DFT results

Crystal; Space group; Method; Sr RMS displacement per axis at 0 K [Å]; Pt RMS displacement per axis at 0 K [Å]; O RMS displacement per axis at 0 K [Å]
PtSrO3; Cmcm; r²SCAN; 0.037; 0.025; 0.052